DFT results

| Compound | System | Theory | Remark | Result |
|---|---|---|---|---|
| reaction NH3* → NH2* + H* on Ru(0001) precovered with 2.9 tmm per nm² | 1.02 nm² cell, tmm: trimethylenemethane | r2SCAN+rVV10//rev-vdW-DF2 | not checked against measurements | reaction energy with each species adsorbed separately -0.41 eV |
| OH⁻-induced Si–N bond scission at the Si(NH2)2-NH unit of the silicon nitride model ring Si(NH2)2NH(SiH2NH) in water | 3 further explicit waters, etchant at 1 mol/L, associative path | LC-ωPBE-D3(BJ)/SMD//B3LYP-D4 | this method missed its lab check; ωB97M-V's Si-N barriers are far below those from measured etch rates | ΔG‡ at 25 °C (maximum rise in G from the reactants or any prior minimum) 61.1 kJ mol⁻¹; log10(k_Eyring/s⁻¹) per bond at 25 °C with 1 mol/L etchant 2.1 |
| (0001)-oriented crystalline SiO2 (α-quartz) with 9.7 geminal surface hydroxyls per nm² | N atom (in C11H25HfN3; bonded to H, 2 C and Hf; donating an H bond to O; N-C 1.47 to 1.48 Å, N-Hf 2.39 Å) of reacted HfCp(NMe2)3 (turned into C11H25HfN3 (with H2 from the slab, on O)), coverage 0.70 per nm² | PBEsol ΔSCF on r2SCAN+rVV10 geometries | not checked against measurements; other products may be lower | XPS N 1s chemical shift referenced to N bonded to 2 C and one Hf in gaseous tris(dimethylamido)cyclopentadienylhafnium 3.00 eV |
| SiMe3Cl adsorbed on Si(100)-(2×1), with one OH and one H on each dimer, and every OH on the same side of the row | coverage 0.85 per nm², intact | r2SCAN+rVV10 | not checked against measurements | adsorption energy, defined as E(adsorbate/surface) − E(surface) − E(free adsorbate) -0.47 eV |